* CHCHC(O)CHC(a) → CCHC(O)CHC(a) + H(a) on the Ru(0001) facet: harmonic transition-state theory on r²SCAN+rVV10//rev-vdW-DF2 (remark: the same calculation in rev-vdW-DF2 missed its lab check on barriers) base-10 logarithm of the forward reaction rate constant in s⁻¹ at 200 °C 11.2, base-10 logarithm of the forward reaction rate constant in s⁻¹ at 300 °C 11.6, base-10 logarithm of the forward reaction rate constant in s⁻¹ at 400 °C 11.9, log10(k<sub>rev</sub>/s⁻¹) at 300 °C, per site at unit coverages 8.1
* SiHF<sub>3</sub>(a) → SiHF<sub>2</sub>(a) + F(a) on the Mo(110) facet: harmonic transition-state theory on rev-vdW-DF2 (remark: this method missed its lab check on barriers; the path may rise further; it probably has a faster way to split; only an estimate, as no saddle converged) base-10 logarithm of the forward reaction rate constant in s⁻¹ at 200 °C 11.2, base-10 logarithm of the forward reaction rate constant in s⁻¹ at 300 °C 11.4, base-10 logarithm of the forward reaction rate constant in s⁻¹ at 400 °C 11.6, log10(k<sub>rev</sub>/s⁻¹) at 300 °C, per site at unit coverages 1.2, log10 of the reaction probability per gas-surface collision at 300 °C -2.1